DFT results

- lead zinc telluride (PbZn3Te4) (space group R3m): PBEsol (remark: without LO-TO splitting) top optical phonon 184 cm-1
- B5PAs3Sb (space group R3m): r2SCAN+D3(BJ)-ATM energy of formation 0.0 eV/atom